* monoclinic silicon(IV) sulfide (P21/c): r2SCAN+rVV10 mass per unit volume 2.23 g/cm³, formation energy with respect to competing phases -460 meV per atom, cohesive energy per atom 4.41 eV atom⁻¹; vs expt.: SiS2 (Ibam): cohesive energy = 4.21 eV per atom (heats of formation); SiS2 (orthorhombic, Ibam): density = 2.02 g/cm³
* Pd2PtBi2Sb (P63/mmc): r2SCAN+rVV10 mass per unit volume 12.03 g/cm³, formation energy with respect to competing phases 42 meV per atom, cohesive energy per atom 4.15 eV atom⁻¹, electronic DOS g(E_F) 0.40 per eV per atom
* monoclinic Bi8 La6 O21 (C2/m): r2SCAN meta-GGA mass per unit volume 7.37 g/cm³, formation energy with respect to competing phases 32 meV per atom, cohesive energy per atom 5.24 eV atom⁻¹
* Ni2O3 (R-3c): r2SCAN meta-GGA mass per unit volume 6.17 g/cm³, formation energy with respect to competing phases -11 meV per atom, cohesive energy per atom 4.63 eV atom⁻¹, electronic DOS g(E_F) 0.32 per eV per atom; vs expt.: Ni2O3 (phase not stated): density = 4.83 g/cm³
* Ni3B4 (Immm): GGA-PBEsol mass per unit volume 6.74 g/cm³, formation energy with respect to competing phases 154 meV per atom, electronic DOS g(E_F) 0.42 per eV per atom
* rhombohedral magnesium hexafluorostannate (R-3): rev-vdW-DF2 mass per unit volume 3.95 g/cm³, formation energy with respect to competing phases -88 meV per atom
* hexagonal ditantalum carbide (P63mc): r2SCAN meta-GGA mass per unit volume 14.95 g/cm³, electronic DOS g(E_F) 0.251 per eV per atom; vs expt.: Ta2C (P-3m1): density = 15.1 g/cm³ (298 K)
* tetragonal Be2 Cu1 Rh1 (P4/mmm): r2SCAN meta-GGA mass per unit volume 7.52 g/cm³, cohesive energy per atom 4.66 eV atom⁻¹, electronic DOS g(E_F) 0.19 per eV per atom